trigonal Te (P3221), -1.6% biaxial strain in the (0001) plane | DFT-r2SCAN | calculated band gap 0.16 eV; vs measured: unstrained Te (hexagonal, P3121): band gap 0.33 eV
trigonal MgSc$_2$HfO$_6$ (P$\bar{3}$m1, No. 164) | HSE03 | calculated band gap 4.46 eV
monoclinic Sc$_2$GaAl$_3$N$_6$ (Cm, No. 8) | DFT-PBEsol | hole effective mass (harmonic mean over directions) 0.887 m₀
monoclinic ZrS$_2$ (P2$_1$/c, No. 14), -2.4% (001) biaxial strain | MACE-MPA-0+D3(BJ) (machine-learned potential) | volume per atom 19.0 Å3/atom
hexagonal Na$_3$As (P6$_3$/mmc, No. 194), with the lattice vectors of Na$_3$Sb | DFT-PBEsol | calculated band gap 0.00 eV
orthorhombic CdZn$_2$O$_3$ (Cmc2$_1$, No. 36), +2% biaxial strain parallel to (001), zero out-of-plane strain | DFT-PBE | average nearest-neighbor distance 2.061 Å | minimum first-shell coordination distance d$_{min}$ of O 2.007 Å | d$_{max}$ from O to its first coordination shell 2.274 Å
rhombohedral Zn$_2$HfGeO$_6$ (R3, No. 146) | DFT-PBEsol | lowest zone-center optical phonon frequency (negative if imaginary) 79.83 cm⁻¹
cubic In$_3$AlP$_4$ (P$\bar{4}$3m, No. 215), +2.4% (001) biaxial strain | DFT-PBE | hole effective mass (harmonic mean over directions) 0.202 m₀ | mean biaxial stress (tension positive) 2.101 GPa
hexagonal Sc$_2$LuAlO$_6$ (P$\bar{6}$m2, No. 187) | DFT-PBEsol | lattice parameter along the a axis 3.422 Å | lattice parameter c 11.73 Å | volumetric mass density 5.412 g/cc | average nearest-neighbor distance 2.007 Å | minimum first-shell coordination distance d$_{min}$ of Al 1.804 Å | d$_{max}$ from Al to its first coordination shell 1.976 Å
cubic BaSnO$_3$, +1% uniaxial strain parallel to [001] | DFT-r2SCAN (remark: doubtful) | hole effective mass (harmonic mean over directions) 1.037 m₀
monoclinic SnGeSi$_2$O$_8$ (Pm, No. 6), +2.4% uniaxial strain parallel to [001] | rigid-ion Morse (force field) | volume per atom 9.5 Å3/atom
zinc-blende GaAs (F-43m), +1% biaxial strain in the (110) plane | DFT-PBE | strain-induced change in total energy 1.946 meV/atom | mean biaxial stress (tension positive) 1.284 GPa